{"formula": "silanol-terminated SiO2(101) in the α-cristobalite structure, αOH = 4.9 OH/nm² (single silanols only)", "case": "reaction O-V(NMe2)3* + H2O → O-V(NMe2)2(OH)* + HNMe2 (co-reactant's ligand exchange; following O-H* + V(NMe2)4 → O-V(NMe2)3* + HNMe2; the grafted V is bonded to one O of the surface), surface cell area 1.63 nm²", "xc": "r2SCAN+rVV10", "remark": "the reference surface isn't in its lowest form; the reference surface relaxed to a lower form", "V-O distance at the transition state (a bond that the reaction forms) [Å]": 2.26, "H-O distance at the transition state (a bond that the reaction forms) [Å]": 1.60, "H-N distance at the transition state (a bond that the reaction forms) [Å]": 1.51, "O-H distance at the transition state (a bond that the reaction breaks, shorter of two) [Å]": 1.00, "O-H distance at the transition state (a bond that the reaction breaks, longer of two) [Å]": 1.07, "V-N distance at the transition state (a bond that the reaction breaks) [Å]": 1.98}